Computed values

LDA gives Ga4TeSeS2 in #156 a volume per atom of 23.4 A^3/atom. PBEsol predicts that Fe5Ni in Cmmm (at 7.5 GPa) has a volume per atom of 10.8 A^3/atom.